DFT results

Q: What does r2SCAN give for a gallium-on-mercury substitution (site 3 of 3) in trigonal ordered Hg₀.₃₇₅Zn₀.₆₂₅S₀.₇₅Se₀.₂₅ (P3m1) (1 of 9 replaced)?
A: The computed E_LUMO − E_HOMO is 0.000 eV.

Task: estimate the HSE06 result for a neutral boron-on-nitrogen antisite defect in rhombohedral BN (supercell of 64 atoms).
Answer: computed E_LUMO − E_HOMO 2.504 eV

Q: What does r2SCAN+rVV10 give for a neutral tellurium vacancy (site 1 of 6) in trigonal Bi₂Sb₄Se₃Te₆ (P3m1) (supercell of 45 atoms)?
A: The computed E_LUMO − E_HOMO is 0.172 eV.

Q: What does r2SCAN+rVV10 give for As substituting for C (site 2 of 2) in Y2C3N6 (C2/m) (1 in 9)?
A: The computed E_LUMO − E_HOMO is 0.826 eV.

Q: What does AM05 give for Sn substituting for In (next to 3 As and 1 P) in In2Ga3PAs4 (Cm) (1 in 6)?
A: The computed E_LUMO − E_HOMO is 0.000 eV.

Q: What does PBEsol give for a titanium-on-bismuth substitution in monoclinic BiLi₂Te₄Y (P2/m) (1 of 4 replaced)?
A: The computed E_LUMO − E_HOMO is 0.054 eV.

Task: estimate the r2SCAN result for Pt substituting for Ti in perovskite YTiO3 (Pnma) (1 in 8).
Answer: computed E_LUMO − E_HOMO 0.000 eV

Task: estimate the PBEsol result for a boron-on-silicon substitution in trigonal C₄Hf₂SiZr (P3m1) (1 of 4 replaced).
Answer: computed E_LUMO − E_HOMO 0.115 eV

Q: What does r2SCAN0 give for Ca substituting for K in K2Na3AuO4 (C2/m) (1 in 6) (remark: doubtful: the k-mesh, or the interpolation on it, may be too coarse)?
A: The computed E_LUMO − E_HOMO is 0.631 eV.

Task: estimate the HSE06 result for a neutral Sn-on-Se antisite in Sn4SeTe3 (P2/c) (32-atom cell) (remark: doubtful: the cells may differ in a second way, such as a distortion that only some of them made, so their differences needn't come from the stated change).
Answer: computed E_LUMO − E_HOMO 0.000 eV

Q: What does PBEsol give for Pb4Sn4Se3Te5 (Cm)?
A: The computed E_LUMO − E_HOMO is 0.000 eV and the computed largest energy gap near the Fermi level is 0.251 eV.

Task: estimate the r2SCAN result for a neutral arsenic vacancy (site 1 of 6) in rhombohedral Al₆As₆GaSb (R3m) (supercell of 42 atoms).
Answer: computed E_LUMO − E_HOMO 0.000 eV